Calculated properties

Crystal & System & Method & Remark & q(E_F = E_VBM), Al₀.₂₅Ga₀.₇₅N [e] & Thermodynamically stable charge state at E_F = E_CBM in Al₀.₂₅Ga₀.₇₅N [e] \\
\hline
interstitial H near the interface of Al2O3 on Al0.25Ga0.75N(0001) & 1.4 Å into the amorphous Al2O3 from interface 1, the Ga face, (0001), of Al0.25Ga0.75N against Al2O3, bonded to 1 H at charge +1, bonded to 1 Al + 1 Ga at charge -1 & TASK & one site in one model; shallow levels aren't counted; the defect moves or rebonds away from this site; its depth differs with its charge & 1 & -1 \\
N dangling bond bonded to three Ga, close to the interface of Si₃N₄ on polar Al₀.₂₅Ga₀.₇₅N faces & N-face Al₀.₂₅Ga₀.₇₅N(000-1)/Si₃N₄, interface no. 2, 1.0 Å on the Al₀.₂₅Ga₀.₇₅N side & HISS & one site in one model; shallow levels aren't counted & 0.00 & -1 \\